bixbyite In₂O₃, Sn_In-Fᵢ associate, charge 0, on the In site with 6 O at 2.18 Å, atom: Sn with 6 O at 2.01 to 2.11 Å, part of the defect
functional: r²SCAN ΔSCF
remark: such values missed their lab check, which had only other elements
Sn 3d core-level shift with respect to Sn_In in the +1 charge state: -0.44 eV
initial-state Sn 3d binding-energy shift with respect to the Sn_In defect with charge +1: -0.45 eV
final-state relaxation contribution to the Sn 3d BE shift (reference: Sn on the In sublattice at charge +1): 0.01 eV

amorphous SiO2 with 4.1 OH per nm², tricarbonyl(trimethylenemethane)ruthenium adsorbed on a full inhibitor layer of methanesulfonic acid (bound by MeSO3H + OH* → CH3SO3* + H2O; 3.4 per nm²), 1.45 nm² cell, gas at 10 Pa
functional: transition-state theory on ωB97M-V//r²SCAN+rVV10
remark: not checked against measurements; one patch of a glass that a learned potential made; the slab has a lower form; with estimated vibrations
log₁₀ of the equilibrium fractional surface coverage of the undissociated molecule at 250 °C, reactions excluded: -7.5

InEt3 adsorbed on bare amorphous InGaZnO4, coverage 0.86 per nm², intact
functional: RPBE-D3//r²SCAN+rVV10
remark: not checked against measurements; one small patch, and a learned potential made the glass; at best metastable, as a reacted form is lower in r2SCAN+rVV10
energy of adsorption, negative when adsorption is favorable: -1.64 eV

gas-phase dissociative electron attachment e⁻ + C6H5Cl → C6H4Cl⁻ (SMILES Clc1[c]cccc1) + H, parent molecule: chlorobenzene
functional: ωB97M-V//ωB97X-D3(BJ)
remark: not checked against measurements
minimum energy thermochemically required for the reaction at 0 K: 3.13 eV

wurtzite GaN (P63mc), Pt on Ga's site, net spin 2 μB at charge +1 and 3 μB at charge 0
functional: DFT-r2SCAN
total mass-weighted distortion ΔQ (+1/0): 1.95 amu^½ Å
max. atomic displacement, +1/0: 0.16 Å

amorphous Y2Si2O7, reaction Si-O + H2O → Si-OH + H-O of one molecule with one Si-O bond, at one 1.62 Å bond picked for a low transition state, with the attacked Si bonded to 4 O, and the leaving O to 1 Si and 2 Y at angles of 94° and 126° to the bond
functional: transition-state theory on r²SCAN+rVV10
remark: not checked against measurements; a learned potential made the glass; other bonds change too; the search is unsure in glasses with a metal; the attacked bond doesn't fully break; no tunnelling or back reaction
log10 of the reaction rate per bond in s⁻¹ at 400 °C, in equilibrium with the gas at 1 bar: 2.2
log10 of the reaction rate per bond in s⁻¹ at 900 °C, in equilibrium with the gas at 1 bar: 3.4

(100) silicon with a 2×1 dimer reconstruction and every dimer atom singly H-terminated, etch step (*Si)2(*SiH)Si(CH3) + HF(g) → (*Si)2SiF(CH3) + *SiH2 (HF breaking the Si-Si dimer bond), 1.18 nm² cell
functional: RPBE//r²SCAN+rVV10
remark: not checked against measurements
initial-state adsorption energy Ead (negative for binding): 0.01 eV
E(product) − E(separated reactants): -0.57 eV

monoclinic HfO₂, C_O-Si_Hf associate, charge +3, spin 1/2, on the O site with 3 Hf at a mean 2.08 Å, about C1 symmetry, nucleus: Hf with 6 O at 2.02 to 2.23 Å and 1 C at 2.71 Å, 2.71 Å from the atom with the most spin
functional: DFT-HSE06
remark: the isotropic part lacks core polarization
A_iso(¹⁷⁷Hf): -15.0 MHz
axial part (A∥ − A_iso)/2 of the ¹⁷⁷Hf hyperfine tensor: 4.62 MHz

aqueous reaction of H₃PO₄ with Si(NH₂)₃–N(SiH₃)₂ (a molecular model of silicon nitride) to cleave the Si–N linkage, 3 further explicit waters, etchant at 1 mol/L, associative path
functional: ωB97M-V/SMD//B3LYP-D4
remark: this method missed its lab check
Int3 adduct free energy vs. free reactants (25 °C): -22.6 kJ/mol
Gibbs energy of the fourth transition state relative to the separated reactants (Si-O forms and H transfer, 25 °C): -6.1 kJ/mol
Gibbs free energy of the fourth intermediate (adduct) relative to the separated reactants at 25 °C: -99.9 kJ/mol
relative Gibbs free energy of TS5 (2 H transfers, 25 °C, separated reactants = 0): -26.8 kJ/mol
ΔG for forming the fifth intermediate, an adduct, from the separate reactants at 25 °C: -45.4 kJ/mol
G(TS6, Si-N breaking) − G(separated reactants) at 25 °C: -35.6 kJ/mol

wet-etch reaction in which aqueous OH⁻ breaks the Si-Si bond of silicon modeled as a Si(SiH₃)₃-SiH₃ cluster, 3 further explicit waters, etchant at 1 mol/L, direct path with no adduct
functional: B3LYP-D4/C-PCM
remark: this method missed its lab check
free energy difference at 25 °C between the two points that fix the ωB97M-V barrier (upper minus lower): 84.5 kJ/mol

the reaction Al(CH3CH(CH3)O)(N(CH3)2)2* → Al(CH3CH(CH3)O)(N(CH3)2)* + N(CH3)2* on Al-terminated Al3Ti(110)
functional: rev-vdW-DF2
breaking Al-N bond distance at the TS: 3.02 Å
modulus of the imaginary harmonic frequency of the transition structure on a rigid slab: 111 1/cm
Q_ads^TS (Bader, net): -1.59 e
ZPE correction to the forward barrier: -0.06 eV

borophosphosilicate glass with three B and two P to 14 Si (modelled as Si28B6P4O75), one Ar atom, at one cell's lowest site, centred 3.09 Å from the nearest atom of the undisturbed glass, closest contact Ar to O 3.17 Å
functional: r²SCAN+rVV10
remark: not checked against measurements; the glass is a bond-switching model
solution energy E_sol (gas-phase reference, negative = bound): -0.25 eV
zero-point energy correction to the solution energy: 0.01 eV